[DFT-PBEsol] MoNb10 (#12), at 8 GPa: average DOS within approximately ±0.4 eV of the Fermi level = 1.216 states/eV per atom
[DFT-HSE06] FeSn4 (P4/mcc): average DOS within approximately ±0.4 eV of the Fermi level = 0.224 states/eV per atom, modulus of rigidity (Hill average) = 53.12 GPa, VRH-averaged elastic modulus E = 126.3 GPa, elastic stiffness coefficient c11 = 190.0 GPa, elastic stiffness coefficient c12 = 6.15 GPa, elastic stiffness coefficient c13 = 16.32 GPa
[DFT-r2SCAN] ordered PtGe1.5Si0.5 (#39), on the lattice of Ni2Ge3Si: average DOS within approximately ±0.4 eV of the Fermi level = 0.243 states/eV per atom
[DFT-HSE06] Ir2CoPt (P4mm), spins up-up-down-down: average DOS within approximately ±0.4 eV of the Fermi level = 0.611 states/eV per atom, largest single-site spin moment (m_max) = 2.301 μB